Simulation summary

HSE06 run on ScHfTaO6(100) surface (space group P42nm), d_slab = 7.2 Å finished: calculated electronic band gap = 5.06 eV
HISS+SOC run on KHBr2(100) surface (space group I4/mcm), d_slab = 10.9 Å finished: calculated electronic band gap = 5.94 eV
PBEsol run on TiPt3Cu2 (space group P2/m) finished: calculated electronic band gap = 0.00 eV
r2SCAN run on K2MgGeSe4, (100) surface slab, about 12 Å thick, orientation given in the ordered crystal's axes, with sulfur in place of the outermost selenium finished: calculated electronic band gap = 2.66 eV
HISS run on ScSbSe (space group P4/nmm) finished: calculated electronic band gap = 0.00 eV
HSE06 run on IrPtGe2 (space group P21/m), (010) surface, 7.4 Å film finished: calculated electronic band gap = 0.00 eV
HSE06 run on Sc4Te4Se (space group C2/m) finished: calculated electronic band gap = 0.00 eV
HISS run on BaMgGa3(100) surface (space group I-4m2), d_slab = 6.8 Å finished: calculated electronic band gap = 0.00 eV
HSE12 run on InAlTe3 (space group R3m), sheet, 1 layer finished: calculated electronic band gap = 0.00 eV
HSEsol run on BaLa5Sb6(010) surface (space group C2/m), d_slab = 6.9 Å finished: calculated electronic band gap = 0.00 eV
BEEF-vdW run on TiMnRhGe(110) surface (space group F-43m), d_slab = 6.3 Å finished: calculated electronic band gap = 0.00 eV
PBEsol run on In2CoNiSb2, (11-20) film, about 9 Å thick ({110} on the underlying cubic axes), with Ag for the outermost Co finished: calculated electronic band gap = 0.00 eV
PBEsol run on Sc8BiSbTe6 (space group Immm) finished: calculated electronic band gap = 0.00 eV
HISS run on TiTa6W5(001) surface (space group Immm), d_slab = 13.6 Å finished: calculated electronic band gap = 0.00 eV
r2SCAN run on Sn2La3BiPb2O12 (space group R3) finished: calculated electronic band gap = 2.53 eV
PBEsol run on CaO2 (space group C2/c) finished: calculated electronic band gap = 3.10 eV